Calculations on SnInAg₅ (space group C2/c) with OFR2 yield an electronic density of states near the Fermi level (within about 0.4 eV) of 0.264 states/eV per atom.
Calculations on a neutral Nb interstitial in Nb₂F₅ (space group Im3̄m) (42 atoms/cell) with HSEsol (remark: doubtful: the average over energy may be far from the value at the Fermi level itself, and can even change the other way) yield an electronic density of states near the Fermi level (within about 0.4 eV) of 0.087 states/eV per atom.
With optB86b-vdW, we obtain for a neutral Ni vacancy (6-fold site) in Ni₅AgTe₈ (space group I4̄m2) (28 atoms/cell) an electronic density of states near the Fermi level (within about 0.4 eV) of 0.672 states/eV per atom.
Calculations on a neutral Hf vacancy (site 1 of 2) in Hf₆C₅O (space group C2/m) (36 atoms/cell) with DFT (PBEsol) yield an electronic density of states near the Fermi level (within about 0.4 eV) of 0.194 states/eV per atom.
With DFT (PBEsol), we obtain for a neutral vanadium vacancy in NiV (space group P4/nmm) (32 atoms/cell) an electronic density of states near the Fermi level (within about 0.4 eV) of 0.980 states/eV per atom.
With SCAN+rVV10, we obtain for W₂Nb₂Se₅Te₃ (space group P1) an electronic density of states near the Fermi level (within about 0.4 eV) of 0.488 states/eV per atom.
With TASK, we obtain for Os₇Yb₄Ge₆ (space group Im3̄m) an electronic density of states near the Fermi level (within about 0.4 eV) of 0.757 states/eV per atom.
With DFT (PBEsol), we obtain for In₂Rh₃Mg (space group P3̄m1) an electronic density of states near the Fermi level (within about 0.4 eV) of 0.295 states/eV per atom.
With HSE06 hybrid DFT, we obtain for a Si atom occupying a Ga lattice site in GaMg₃Ca₂ (space group R3̄m) (with 12.5% silicon) an electronic density of states near the Fermi level (within about 0.4 eV) of 0.513 states/eV per atom.
With r2SCAN meta-GGA, we obtain for Rh₈RuOs (space group P2/m) an electronic density of states near the Fermi level (within about 0.4 eV) of 1.158 states/eV per atom, a Voigt–Reuss–Hill shear modulus of 177.8 GPa, a Young's modulus E in the Hill approximation of 445.4 GPa, an energy of mixing ΔE_mix (reference states: RuRh₄ and OsRh₄, both in space group R3̄m) of -1.919 meV/atom, a Poisson's ratio (Voigt–Reuss–Hill average) of 0.252 and a polycrystalline longitudinal sound velocity of 6.311 km s⁻¹.
With HSE06 hybrid DFT, we obtain for Ga₂Rh₃Ca (space group P6/mmm) an electronic density of states near the Fermi level (within about 0.4 eV) of 0.392 states/eV per atom.
With DFT (PBEsol), we obtain for a neutral Nb vacancy in TiNbCAs (space group P63mc) (32-atom cell) an electronic density of states near the Fermi level (within about 0.4 eV) of 0.430 states/eV per atom.
With DFT (PBEsol), we obtain for a Sn atom occupying a Nb lattice site (site 1 of 4) in ordered Ta₀.₅Nb₀.₅N (space group P3m1) (with 25% tin) an electronic density of states near the Fermi level (within about 0.4 eV) of 0.340 states/eV per atom.
Calculations on a neutral Mo vacancy (site 4 of 4) in Ta3Mo5 (space group I4mm) (32-atom cell) with MGGAC yield an electronic density of states near the Fermi level (within about 0.4 eV) of 0.645 states/eV per atom.
With HSE06 hybrid DFT, we obtain for a neutral Zr-on-In antisite defect in InAgZr₂ (space group I4/mmm) (32 atoms/cell) an electronic density of states near the Fermi level (within about 0.4 eV) of 0.818 states/eV per atom.
Calculations on La3CoBi (space group R-3m) with DFT (PBEsol) yield an electronic density of states near the Fermi level (within about 0.4 eV) of 0.896 states/eV per atom.
With TASK, we obtain for a neutral Hf vacancy in TaZrHfSi₆ (space group P2) (36 atoms/cell) an electronic density of states near the Fermi level (within about 0.4 eV) of 0.284 states/eV per atom.
Calculations on Ni₂PtCo₃Fe₂ (space group Cmmm) with vdW-DF-cx yield an electronic density of states near the Fermi level (within about 0.4 eV) of 0.936 states/eV per atom, a degree of spin polarisation around E_F of -46.47 % and a maximum local spin moment of 2.802 μB.
With HSE06 hybrid DFT, we obtain for a neutral Ca-on-Ba antisite defect (next to 2 Ba, 8 Ca and 4 Sr) in Ca₅Sr₂Ba₅ (space group C2/m) (36 atoms/cell) an electronic density of states near the Fermi level (within about 0.4 eV) of 1.215 states/eV per atom.
Calculations on a P atom occupying a S lattice site (site 3 of 4) in MoWTa₂S₈ (space group Imm2) (1 out of 16) with r2SCAN+D3(BJ) yield an electronic density of states near the Fermi level (within about 0.4 eV) of 0.318 states/eV per atom.
Calculations on Ge substituting for Sn in PtAu2Sn3 (space group R-3c) (1 in 12) with HSE03 yield an electronic density of states near the Fermi level (within about 0.4 eV) of 0.306 states/eV per atom.
With BEEF-vdW, we obtain for AlNiRu₂TiSi (space group I4mm) an electronic density of states near the Fermi level (within about 0.4 eV) of 0.478 states/eV per atom.
With r2SCAN meta-GGA, we obtain for AlTl₂AgCa (space group F222) an electronic density of states near the Fermi level (within about 0.4 eV) of 0.337 states/eV per atom.
Calculations on a Pb atom occupying an Al lattice site in Al₁₂W (space group Im3̄) (1 out of 24) with TM yield an electronic density of states near the Fermi level (within about 0.4 eV) of 0.320 states/eV per atom.
With r2SCAN+D3(BJ), we obtain for a N atom occupying an O lattice site in Zr₃HfO (space group R3̄m) (1 out of 7) an electronic density of states near the Fermi level (within about 0.4 eV) of 0.738 states/eV per atom.
With r2SCAN+SOC, we obtain for Ta substituting for Nb in YNb2Al4 (space group I4/mmm) (1 in 8) an electronic density of states near the Fermi level (within about 0.4 eV) of 0.537 states/eV per atom.
Calculations on a neutral Ru-on-Si antisite defect in Ru₃Sc₄Si (space group P4/mmm) (32 atoms/cell) with DFT (PBEsol) yield an electronic density of states near the Fermi level (within about 0.4 eV) of 0.594 states/eV per atom.
With r2SCAN+SOC, we obtain for a neutral Au vacancy in RuAuZn2 (space group P4/mmm) (32-atom cell) an electronic density of states near the Fermi level (within about 0.4 eV) of 0.422 states/eV per atom.
With GAM, we obtain for a Fe atom occupying a Ni lattice site (10-fold site) in Ga₂Ni₄ZrLa (space group P6̄m2) (with 25% iron) an electronic density of states near the Fermi level (within about 0.4 eV) of 0.969 states/eV per atom, a degree of spin polarisation around E_F of -27.49 %, a net spin magnetic moment per cell of 2.498 μB and a maximum local spin moment of 2.667 μB.
With r2SCAN+SOC, we obtain for Sn₂Ni₃CuAu (space group P1) an electronic density of states near the Fermi level (within about 0.4 eV) of 0.637 states/eV per atom.
With r2SCAN+rVV10, we obtain for Al substituting for Ni in LaNiO3 (space group R-3c) (1 in 8) (remark: doubtful: the cells may be in different spin or electronic states, so their differences needn't come from the stated change) an electronic density of states near the Fermi level (within about 0.4 eV) of 0.120 states/eV per atom.
Calculations on Zr2Zn3Sn3 (space group Pmmm) with OFR2 yield an electronic density of states near the Fermi level (within about 0.4 eV) of 0.469 states/eV per atom.